Simulation summary

We ran PET-OMat-S (machine-learned potential) on LaTaP2Cl2 [R-3m] (6 GPa) and found that its average volume per atom is 21 Å3/atom.